Task: estimate the r²SCAN+rVV10//rev-vdW-DF2 result for the elementary step Al(CH3)3* → Al(CH3)2* + CH3* on the Al/Sc termination of Al3Sc(111) in the presence of 10.3 preadsorbed Sc atoms/nm² (1.16 nm² cell) (remark: the same calculation in rev-vdW-DF2 missed its lab check on clean surfaces' barriers; may include the slab's own magnetism; the barrier may be too high, as the path starts above the reactants' lowest state).
Answer: reverse activation barrier from the separately adsorbed products 0.75 eV

Task: estimate the DD-r²SCAN result for a pair made of a N interstitial and substitutional Bi in elemental silicon (net spin 1 μB at charge +1 and 0 μB at charge 0).
Answer: mass-weighted displacement ΔQ between the charge states (+1/0) 3.79 amu^½ Å and largest displacement of an atom between the charge states (+1/0) 0.21 Å